First-principles data

HSE06 run on interstitial Si near the interface of Si4O5N2 on Si(001), 1.6 Å into the Si from interface 1, bonded to 1 N + 1 O + 1 Si at charge +2, bonded to 2 Si at charge -1 (remark: one site in one model; one charge is only metastable; the defect moves or rebonds away from this site; its depth differs with its charge; this method missed its lab check) finished: 0/-1 CTL referenced to the VBM of amorphous Si₄O₅N₂ = 4.57 eV, CTL (0/-1) depth below the a-Si₄O₅N₂ CBM = 1.43 eV
GGA-PBEsol run on Bi_6/(2×1)-O/W(110) (θ_O = 0.5 ML, O at 3-fold hollow sites), lowest form found, unreacted with the surface (remark: the same calculation in r2SCAN+rVV10 missed its lab check; a larger cell may hold a lower, longer shape; the flat form isn't level) finished: fragmentation energy into adsorbed clusters of 4 and 2 atoms = 0.02 eV
PBEsol ΔSCF on r2SCAN+rVV10 geometries run on α-cristobalite SiO2(101) with 4.9 single silanols per nm², Sb atom (in C6H18SbSi2Sn; bonded to 2 Si and Sn) of the adsorbed product of the step O-SnCl* + Sb(SiMe3)3 → O-Sn(Sb(SiMe3)2)* + SiMe3Cl (earlier: SnCl2 binds at O-H and loses Cl as HCl), coverage 0.61 per nm² (remark: not checked against measurements; the product may have lower forms) finished: core-level Sb 3d5/2 binding-energy shift (relative to Sb bonded to 3 Si in gaseous Sb(SiMe3)3) = -0.36 eV
B3LYP-D4/C-PCM run on O–O-preserving pathway for Zr–N cleavage by H₂O₂(aq) in a ZrF₃-NHZr(OH)₃ cluster representing the oxidized surface of zirconium nitride, 3 further explicit waters, etchant at 1 mol/L, a path on which the metal first binds the new group (remark: this method missed its lab check; the metal has fewer neighbors than in many solids, so may react far more easily than its film; the metal may hold too few waters; ωB97M-V's barriers on metals are below measured ones; forms with a further bridge, which can be much lower, were left out) finished: increase in Gibbs energy at 25 °C across the pair of points setting the barrier in ωB97M-V = 48.0 kJ/mol